Simulation summary

amorphous HfO2 surface at a coverage of 6.7 OH per nm², surface Hf atom (bonded to 6 O, and to O of the adsorbate; 3.3 Å below the adsorbate-free surface's top heavy atom) beside intact adsorbed benzaldehyde, adsorption density 0.84 nm⁻² by HSE06 ΔSCF on r²SCAN+rVV10 geometries (remark: its lab check passed, but had no case like this; one small patch, and a learned potential made the glass; its calibration, in a metal, may not carry over; less sure for a transition metal in a compound) -> Hf 4f7/2 XPS peak position on a binding-energy scale zeroed at the adsorbate-free surface's vacuum level and calibrated with one measured line 20.79 eV